Calculated properties

1. Cu₂MnO₆S in R3, No. 146: PBEsol+SOC (remark: doubtful) density of states within about 0.2 eV of the Fermi level 0.337 states/eV per atom, largest spin moment on one atom 4.133 μB, largest orbital moment on one atom, in size 0.070 μB
2. CoCuFeNi in Pmm2, No. 25, +1.5% equibiaxial strain in (001): CHGNet 0.3.0 (machine-learned potential) energy relative to the unstrained cell 2.551 meV/atom, mean in-plane stress, positive in tension 2.412 GPa
3. Au₃Sb₄Sr₂Zr in P4̄m2, No. 115, same cell size and shape as Sr₂ZrPd₃Sb₄: AM05 density of states within about 0.2 eV of the Fermi level 0.482 states/eV per atom
4. ordered In₀.₆Ga₀.₄As₀.₂Sb₀.₈ in R3m, No. 160: DFT (PBEsol) energy of formation -0.10 eV/atom